Simulation summary

formula & symmetry & case & theory & work function [eV] \\
\hline
orthorhombic NbMo(100) surface & Cmmm & 8.1 Å thin film & DFT-PBE & 3.7 \\